{"compound": "MgCoO2", "space_group": "P3m1", "method": "r2SCAN meta-GGA", "remark": "not the ground state", "theoretical electronic band gap [eV]": 0.97}
{"compound": "Al2PAs", "space_group": "R3m", "method": "PET-OMat-S (machine-learned potential)", "bulk elastic modulus [GPa]": 74}